DFT results

Formula  Space group  System  Method  Remark  E_b (positive if bound) [eV]
Ir  Fm3̄m  off-center F_Ir paired with off-center O_Ir, 108-site supercell, 4.32 Å apart, on lattice sites 4.72 Å apart, sharing no host neighbours, F beside 3 Ir, O beside 3 Ir  r²SCAN  this method missed its lab check on indium's pairs in Cu and Ag; may include binding to the vacancies beside the guests; the interaction reaches far, so further shells and periodic images may matter  0.144